First-principles data

DFT-HSE06 predicts that the (111) surface of TaRuSb (F-43m) (ending in Ta over Ru, from the bulk band edges) has an ionization energy of 4.37 eV.

r2SCAN+rVV10 with HSE06 band edges predicts that a F atom occupying a Se lattice site in monoclinic BiSe2 (C2/m) (4i site at (0.35, 0, 0.39), under the growth conditions most favorable for the defect) has a formation energy with Fermi level in mid gap of 0.77 eV.

r2SCAN+rVV10 predicts that a disordered solid solution of Pb0.933Ag0.067Se (Fm-3m) has an energy of formation of -0.61 eV/atom.

DFT-r2SCAN gives the (110) surface of half-Heusler MnPtSn (F-43m) (ending in MnPtSn over MnPtSn) a tensile surface stress averaged over directions of 0.3 N/m.

r2SCAN+U predicts that a disordered solid solution of Ba5V2.5Co2.5O14 (C2/m) has a mean sizes of spin moments in atomic spheres (Co) of 1.17 μB and a mean sizes of spin moments in atomic spheres (V) of 0.46 μB.

DFT-r2SCAN predicts that triclinic Sr2BiV3O11(0 0 1) (P-1) (outermost layer O, subsurface O and SrBiO) has an outer atoms move out from slab middle (O) of -0.13 Å.

r2SCAN with HSE06 band edges predicts that a Sb atom occupying a Sn lattice site in tetragonal ordered BeSn0.5Ge0.5P2 (I-4) (remark: further charges may be stable) has a unpaired electrons (charge +1) of 0.00 and a unpaired electrons (charge 0) of 1.

DFT-HSE06 gives interstitial H in MgHgCd2S4 (I-42m) a transition level above valence band (+1/0) of 2.19 eV and a transition level below conduction band (+1/0) of 0.03 eV.

DFT-r2SCAN predicts that triclinic Sr4Hf3SnO12(0 0 1) (P-1) (outermost layer 2 O, subsurface 2 Hf, from the bulk band edges) has an ionization energy of 6.10 eV.

DFT-HSE06 predicts that a disordered solid solution of W(S0.375Se0.625)2 (P6_3/mmc) has a theoretical band gap with spin-orbit coupling of 1.48 eV, a theoretical least direct gap of 2.04 eV and a theoretical gap bowing of -0.01 eV.

r2SCAN+rVV10 gives hexagonal EuIn2P2(10-11) (P6_3/mmc) (outermost layer a half layer of EuIn2, subsurface In) an outer atoms move out from slab middle (In) of -0.63 Å and an outer atoms move out from slab middle (Eu) of -0.18 Å.

DFT-r2SCAN gives the (0001) surface of NbFe6Ge6 (P6/mmm) (ending in half a plane of Ge over Ge) an outer atoms move out from slab middle (Ge) of 0.10 Å.